{"compound": "orthorhombic TaY₂N₃O", "space_group": "Immm, No. 71", "method": "PBEsol", "remark": "without LO-TO splitting", "highest optical phonon frequency at Γ [cm^-1]": 777}
{"compound": "hexagonal CoMnGe", "space_group": "P6̄2m, No. 189", "method": "PET-OMat-S (machine-learned potential)", "remark": "without LO-TO splitting", "highest optical phonon frequency at Γ [cm^-1]": 310}